First-principles data

| Formula | Case | Theory | Remark | Result |
|---|---|---|---|---|
| SiO2(101) surface (α-cristobalite) bearing 4.9 OH/nm² as single silanols | reaction O-SiHCl2* + NH3 → O-SiHCl(NH2)* + HCl (co-reactant's ligand exchange; following O-H* + SiHCl3 → O-SiHCl2* + HCl; the grafted Si is bonded to one O of the surface), surface cell area 1.63 nm² | ωB97M-V//r2SCAN+rVV10 | r2SCAN+rVV10 missed its lab check on barriers | forward barrier, highest climb from a minimum to a saddle point 0.67 eV; TS energy vs. separated reactants 0.00 eV |
| H-terminated Si(110) (one H per surface Si atom) | etch step (*Si)(*SiH)2Si(CH3) + HCl(g) → (*Si)(*SiH)SiCl(CH3) + *SiH2 (HCl breaking the Si-Si chain bond), 1.25 nm² supercell | HSE06-D3(BJ)//r2SCAN+rVV10 with a CCSD(T) cluster correction | r2SCAN+rVV10 missed its lab check on barriers | activation energy from the adsorbed state 2.04 eV; E_TS (relative to separated reactants) 1.89 eV; E_a,rev 0.45 eV; overall barrier height (largest energy of any state relative to any preceding state) 2.04 eV |
| H-terminated Ge(111) (one H per surface Ge atom) | etch step (*Ge)SiH2F + HF(g) → *GeH + SiH2F2(g) (HF breaking the last Si-Ge back bond), 1.25 nm² supercell | HSE06-D3(BJ)//r2SCAN+rVV10 with a ωB97M-V cluster correction | r2SCAN+rVV10 missed its lab check on barriers | activation energy from the adsorbed state 1.53 eV; E_TS (relative to separated reactants) 1.26 eV; transition-state energy relative to the adsorbed products 2.54 eV |
| otherwise clean (11-20)-oriented InN surface | reaction H2(g) + Cl* → H* + HCl(g) (exchange with a surface group; the molecule's H atom bonds to the surface group's Cl atom, and the rest of the molecule stays on the surface) at a surface In atom, neighbouring N site occupied by H, cell area 1.40 nm² | RPBE//r2SCAN+rVV10 | not checked against measurements; the saddle covers only part of the step | activation energy from the adsorbed state 0.79 eV; TS energy vs. separated reactants 0.84 eV; overall reaction barrier, maximum energy rise from any state to a subsequent state, including product desorption 1.03 eV |
| amorphous Si3N4 with 4.3 NH2 and 4.3 NH per nm² | etch step (*N)3Si(NH2) + HF(g) + HF(g) → (*N)2SiF(NH2) + *NH + HF(g) (HF breaking the Si-N back bond, with a second HF as the proton's relay), initial first coordination shell of one Si: four N neighbors at 1.73, 1.73, 1.79, 1.79 Å, in-plane cell area 1.16 nm² | ωB97M-V//r2SCAN+rVV10 | r2SCAN+rVV10 missed its lab check on barriers; a higher saddle may lie on the way; its edge-sharing tetrahedra may be unusually reactive; one patch of a glass that a learned potential made; one site of one small amorphous model; the saddle may be that of another motion; the surface is metastable, as it has a lower form | activation energy from the adsorbed state 0.85 eV; overall activation energy with desorption included, taken as the largest climb from any state to a later one 0.85 eV |
| amorphous Al2O3 with 7.2 OH per nm² | etch step *Al + *OH + HF(g) → *Al-F + H2O(g) (HF turning OH into H2O), 1.11 nm² cell | rev-vdW-DF2//r2SCAN+rVV10 | not checked against measurements; a barrierless path may exist; one patch of a glass that a learned potential made; other bonds change too; the surface is metastable, as it has a lower form | activation energy from the adsorbed state 0.32 eV; E_TS relative to the separated reactants -0.58 eV; E_TS − E_products(ads) 0.03 eV |
| amorphous SiBCN with 8% H (modelled as Si28B24N54C8H10) | reaction Si-C + CH3OH → Si-OCH3 + H-C of one molecule with one Si-C bond, at one 1.9 Å bond picked as typical, with the attacked Si bonded to 2 N and 2 C, and the leaving C to 2 B and 2 Si at angles of 95°, 115° and 130° to the bond | PBE0-D3(BJ) on r2SCAN+rVV10 geometries | barely checked against measurements; the glass is a bond-switching model; other bonds change too; this glass's gap and easiest reactions may be those of defects; probably about 0.2 eV too low, to judge by coupled cluster on molecules; includes the molecule's move from another atom, where it may react more easily; the attacked bond doesn't fully break | E_a (from the molecule's lowest state next to the bond) 2.46 eV |
| hydroxylated HfO2 (monoclinic) (-111), 2.3 terminal + 2.3 bridging OH/nm^2 | reaction O-H* + O-Hf(OtBu)3* → (O)2Hf(OtBu)2* + tBuOH (later ligand exchange; following O-H* + Hf(OtBu)4 → O-Hf(OtBu)3* + tBuOH; the grafted Hf is bonded to two O of the surface), surface cell area 1.31 nm² | r2SCAN+rVV10 | this method missed its lab check on barriers; a higher saddle may lie on the way; a lower path may exist; may be largely strain; the saddle may be that of another motion | reaction barrier 1.48 eV; barrier for the back reaction of the adsorbed products 0.23 eV |